With r2SCAN+SOC, we obtain for NaCl-type lanthanum bismuthide (remark: The undoped crystal's own electrons and holes change the coefficient by 10 μV/K or more up to 10²⁰ per cm³ at 300 K, up to 10²⁰ at 600 K and up to 10²¹ at 900 K, and the second set's often at heavier doping and lower temperature too. Those values, of which some even have their sign reversed, hang on the overlap, and on giving electrons and holes the same relaxation time. r2SCAN can close a real gap. HSE06 gives these bands no gap) an intrinsic Seebeck coefficient at 300 K with DOS scattering of 0 uV/K, an intrinsic Seebeck coefficient at 600 K with DOS scattering of 0 uV/K and an intrinsic Seebeck coefficient at 900 K with DOS scattering of 0 uV/K.

Calculations on low-temperature tetragonal La2NiO4 (calculated at 300 K) with r2SCAN+U yield a median mean free path Λ of thermal energy carriers of 14 nm, a median vg (heat carriers) of 2.9 km s⁻¹ and a median lifetime of heat-carrying phonons of 4.2 ps.

With r2SCAN+rVV10, we obtain for SrAg2Se2 (P-3m1) an Ag-projected mean phonon frequency of 67 cm⁻¹, a Sr-projected mean phonon frequency of 116 cm⁻¹ and a Se-projected mean phonon frequency of 133 cm⁻¹.

Calculations on Bi2W3O10(TeO3)2 (C2/c) (at 600 K) with r2SCAN yield a frequency ω at which the normalized cumulative κL of 100 nm grains reaches 50% of 57 cm⁻¹ and a frequency ω at which the normalized cumulative κL of 100 nm grains reaches 90% of 481 cm⁻¹.

Calculations on BaSn(AsO4)2 (C2/m, no. 12) with HSE06 yield a high-frequency relative permittivity of 2.94, a RI of 1.72, a birefringence of 0.032, a reflectance in the transparent region below the gap of 0.069 and an electronic polarizability αe of 17.1 Å³ per formula unit.

With r2SCAN, we obtain for marcasite-type FeP2 (Pnnm) (at 600 K) a lattice thermal conductivity along the a axis of 33 W/(m K), a lattice thermal conductivity along the b axis of 34 W/(m K) and a κL along c of 39 W/(m K).

Calculations on SrAlON (Pca2_1, no. 29) with r2SCAN (remark: without LO-TO splitting) yield a highest phonon wavenumber at q = 0 (without LO–TO splitting) of 813 cm⁻¹.

Calculations on holes in Sr2SnSe3 (Immm, no. 71) with HSE06+SOC yield a 600 K Seebeck coefficient when doped to 1e+18 carriers per cubic centimeter of 679 uV/K, a 600 K Seebeck coefficient when doped to 1e+19 carriers per cubic centimeter of 480 uV/K, a 600 K Seebeck coefficient when doped to 1e+20 carriers per cubic centimeter of 282 uV/K and a 600 K Seebeck coefficient when doped to 1e+21 carriers per cubic centimeter of 80 uV/K.

Calculations on electrons in CuAuAl2O4 (P-6m2, no. 187) with HSE06+SOC yield a maximum S²σ/τ at 300 K for abs(S) ≥ 100 μV/K of 4.6 ×10¹⁰ W/(m K² s) and a maximum S²σ/τ at 600 K for abs(S) ≥ 100 μV/K of 15 ×10¹⁰ W/(m K² s).

Calculations on CaMn2O2(PO4)2 (Fddd, no. 70) with r2SCAN+U (remark: without LO-TO splitting) yield a highest phonon wavenumber at q = 0 (without LO–TO splitting) of 1133 cm⁻¹.

With r2SCAN, we obtain for CuCo4AlSe8 (F-43m, no. 216) an average LO phonon energy of 34 meV.

With r2SCAN+rVV10, we obtain for AgIn2SbTe2 (Cmc2_1, no. 36) an Ag-projected mean phonon frequency of 83 cm⁻¹, an In-projected mean phonon frequency of 106 cm⁻¹, a Sb-projected mean phonon frequency of 118 cm⁻¹ and a Te-projected mean phonon frequency of 101 cm⁻¹.

With r2SCAN, we obtain for Na2CuP (Cmcm) a dimensionless Fröhlich coupling strength for electrons of 0.683, a conduction-band polaron binding energy of 19 meV, a polaronic electron mass of 0.30 m₀, a dimensionless Fröhlich hole–phonon coupling constant of 0.926, a hole-polaron binding energy Eb of 25 meV and a hole polaron effective mass of 0.82 m₀.

With r2SCAN+rVV10 and r2SCAN, we obtain for ZnInGaSe4 (I-4, no. 82) a max. thickness-shear k² of 0.9 %, a maximum effective transverse piezoelectric stress constant of a clamped thin film of 0.17 C/m² and a maximum energy harvesting figure of merit of 0.31 GPa.

With r2SCAN+rVV10, we obtain for RbLaS2 (R-3m, no. 166) (calculated at 300 K) a cutoff frequency for 50% of the phonon heat transport of 52 cm⁻¹ and a cutoff frequency for 90% of the phonon heat transport of 108 cm⁻¹.

Calculations on rhombohedral FeF3 (R-3c) with r2SCAN+U and HSE06 yield a static k value of 8.3.